DFT results

compound, system, functional, remark, Bader charge of Ir (ground state) [e], "Bader charge of Ir (with the core hole, counting its charge) [e]"
"O-covered Ir(111) (0.25 ML, fcc sites, 2×2)", "surface Ir atom (bonded to 9 Ir, and to Si of the adsorbate; 1.2 Å below the adsorbate-free surface's top heavy atom) beside reacted SiH2 (split into SiH (on Ir and O) and H (on Ir)), surface coverage 0.98 nm⁻²", r2SCAN on r2SCAN+rVV10 geometries, other products may be lower, -0.49, -0.60